Pd₄Ag₅ (0 0 1) surface in I4/mmm, 7.9 Å film | SOGGA (remark: doubtful) | mean density of states in a window of roughly ±0.2 eV centred on EF: 0.649 states/eV per atom
TaMnCo₂ (1 1 0) surface in Fm3̄m, 6.2 Å film | HISS | magnetic moment: 1.51 μB/atom
Mg3Y3Au2Ga in P-62m | optB88-vdW | theoretical band-gap energy: 0.00 eV
Cu3Au3Ag2In6Sn2 in Fmm2 | DFT (PBEsol) | theoretical band-gap energy: 0.00 eV
BaPdInGa (112̄0) surface in R3m, 8.9 Å film | rMS-RPBEl (remark: doubtful: it includes the strain energy of another functional's geometry) | surface energy σ: 0.58 J/m2
TaMoSe₄ in Cm | rVV10 | cell volume per atom: 22.0 A^3/atom
TaAu, (101) film, about 8 Å thick ({221} on the underlying cubic axes), with Cu for the outermost Au | DFT (PBEsol) | mean nearest-neighbor separation: 2.692 Å | distance between the outermost atomic planes: 6.665 Å | nearest-neighbour separation between a substitutional atom and the host film: 2.692 Å
Y₃PtPd₂Sn₃ (101̄0) surface in P6̄2m, 6.4 Å film | r2SCAN+SOC | mean density of states in a window of roughly ±0.2 eV centred on EF: 0.665 states/eV per atom